monoclinic MoSeTe (Pm, #6), 2D form, 2L / DFT-LDA (remark: doubtful) / electron affinity: 4.18 eV
BeLiAs, film with its surfaces parallel to the (100) planes, thickness ≈ 9 Å, indices referred to the ordered cell / DFT (PBE) / electron affinity: 3.15 eV
rhombohedral Sb2Se3, 2D form, 2L / HSE06+D3(BJ) (remark: doubtful: the step to a band edge, which was taken from another method's bands, may not hold here) / electron affinity: 4.83 eV; vs experiment: Sb2Se3 (Pnma): electron affinity = 4.15 eV
B4 MgS, (10-10)-oriented surface, film 3.5 angstroms in thickness / LAK / electron affinity: 2.46 eV
PbSnSSe, 2D form / r2SCAN meta-GGA / electron affinity: 2.86 eV
W3SeS5, sheet / HSEsol (remark: doubtful) / electron affinity: 3.45 eV
3C-SiC (F-43m), (110) surface, 9.2 Å film, hydrogen-capped / WC / electron affinity: 3.13 eV
rock-salt AgCl (Fm-3m), (001) surface, 13.6 Å film / DFT (PBEsol) / electron affinity: 4.50 eV; vs experiment: AgCl (Fm-3m): electron affinity = 3 eV
InGa2Al2As5 (R3m), (11-20) surface, 4.1 Å film / DFT (PBEsol) / electron affinity: 3.70 eV
Mo4S6TeSe, 2D form / HSE06@PBE (remark: doubtful) / electron affinity: 4.01 eV
chalcopyrite CdGeAs2 (I-42d, #122), (110)-oriented surface, film 6.3 angstroms in thickness / HSE06+D3(BJ) / electron affinity: 4.50 eV
MoO3-II (P21/m), sheet, 1 layer / vdW-DF-cx / electron affinity: 6.90 eV; vs experiment: MoO3 (Pnma): electron affinity = 6.4 eV
trigonal ordered CdSe0.5Te0.5 (P3m1, #156), (11-20)-oriented surface, film 6.7 angstroms in thickness / DFT (PBEsol) / electron affinity: 3.91 eV
trigonal ZrPI (P3m1, #156), 2D form, 1 ML / r2SCAN+rVV10 (remark: doubtful) / electron affinity: 4.84 eV
alpha-cristobalite SiO2, (100)-oriented surface, film 10.2 angstroms in thickness / optB86b-vdW / electron affinity: 5.18 eV; vs experiment: SiO2 (phase not stated): electron affinity = 0.9 eV
monoclinic ordered Si0.75Ge0.25 (Cc, #9), (010)-oriented surface, 6.7 Å slab, dangling bonds saturated with H / DFT (PBEsol) / electron affinity: 3.70 eV
hexagonal MgCsCl3 (P6_3/mmc, #194), (11-20)-oriented surface, film 11.2 angstroms in thickness / DFT (PBEsol) / electron affinity: 1.63 eV
ordered Mg0.8Zn0.2O, film with its surfaces parallel to the (100) planes, roughly 13 Å in thickness, a {211} face of the cubic parent, outermost magnesium substituted with tin / r2SCAN meta-GGA / electron affinity: 4.31 eV
orthorhombic B3N2P (Imm2, #44), (100)-oriented surface, film 5.5 angstroms in thickness / DFT-LDA / electron affinity: 4.55 eV
brookite TiO2 (Pbca, #61), (010)-oriented surface, film 13.8 angstroms in thickness / WC / electron affinity: 5.63 eV; vs experiment: TiO2 (phase not stated): electron affinity = 4.2 eV (approximate, solar cell photoanode)
GaIn5Se6, 2D form / PBE+rVV10L (remark: doubtful) / electron affinity: 4.24 eV
trigonal Sn2GeSeTe2 (P3m1, #156), (11-20)-oriented surface, film 4.3 angstroms in thickness / SCAN / electron affinity: 3.84 eV
GaSe, 2D form / PBE0@PBE / electron affinity: 3.02 eV
trigonal Al2MgH8 (P-3m1, #164), 2D form, 3L / r2SCAN+D3(BJ) / electron affinity: 2.86 eV
monoclinic Ga2S3 (Cc, #9), (010)-oriented surface, film 6.6 angstroms in thickness / DFT (PBE) / electron affinity: 4.14 eV
trigonal ordered In0.5Sc0.5N (P3m1, #156), (11-20)-oriented surface, film 5.3 angstroms in thickness / DFT (PBE) / electron affinity: 3.50 eV
Sb2STe2, 2D form / DFT (PBE) (remark: doubtful) / electron affinity: 4.80 eV
HfZrS4 (P2/m), sheet, 2 layers / PBE0+D3(BJ) / electron affinity: 4.82 eV
GeSiO4 (P21), (100) surface, 8.8 Å film / RPBE / electron affinity: 5.19 eV
trigonal ordered Ga0.5Al0.5N (P3m1, #156), (11-20)-oriented surface, film 9.5 angstroms in thickness / DFT-LDA / electron affinity: 3.92 eV
tetragonal CuLaOSe (P4/nmm, #129), (100)-oriented surface, film 8.1 angstroms in thickness / DFT (PBE) / electron affinity: 2.22 eV
corundum-type In2O3, (0001)-oriented surface, film 4.9 angstroms in thickness / PBE+D3(BJ) / electron affinity: 4.55 eV; vs experiment: In2O3 (Ia-3): electron affinity = 4.5 eV